Computed values

PbFe2TiO6 (R3), in the BaFe2TiO6 lattice | DFT (PBEsol) | mean nearest-neighbour distance 1.993 Å | average Pb-site bond length (9 nearest neighbors) 2.694 Å